Calculated properties

Compound  Space group  Case  Functional  Result
ordered Hf₀.₅Zr₀.₅SSe  P3̄m1  +3% [11̄00] uniaxial strain, lateral dimensions fixed  PBE+D3(BJ)  strain-induced change in total energy 7.806 meV/atom; uniaxial normal stress (compression negative) 3.628 GPa
Ta₂O₅  Pmm2  -3.6% [010] uniaxial strain, lateral dimensions fixed  PET-OMat-S (machine-learned potential)  strain-induced change in total energy 15.72 meV/atom; uniaxial normal stress (compression negative) -11.59 GPa
cinnabar-phase CdTe  -  biaxially strained by +1.5% in the (101̄0) plane  bond-order (force field)  strain-induced change in total energy 2.429 meV/atom; ⟨σ∥⟩ (tension positive) 0.939 GPa
AlBN₂  R3m  biaxially strained by +1% in the (0001) plane  PET-OMat-S (machine-learned potential)  strain-induced change in total energy 2.714 meV/atom; ⟨σ∥⟩ (tension positive) 5.202 GPa
Hf₂Ti₂C₃N  R3m  ε_[11̄00] = -1.6%, uniaxial  PET-OMAD-S (machine-learned potential)  strain-induced change in total energy 3.665 meV/atom; uniaxial normal stress (compression negative) -6.718 GPa
CsRbCu2Hf2N4  I-42m  +1% biaxial strain in the (001) plane  PET-OMAD-S (machine-learned potential)  strain-induced change in total energy 2.531 meV/atom; ⟨σ∥⟩ (tension positive) 2.191 GPa
Ru₆Ge₂Si  P6̄  ε_biax = +1% in the (0001) plane, all other strains zero  PET-OMAD-S (machine-learned potential)  strain-induced change in total energy 4.772 meV/atom; ⟨σ∥⟩ (tension positive) 5.415 GPa
Co3PdTe4  P2/m  -3.6% biaxial strain in the (100) plane, other dimensions held  MACE-MPA-0 (machine-learned potential)  strain-induced change in total energy 39.88 meV/atom; ⟨σ∥⟩ (tension positive) -10.16 GPa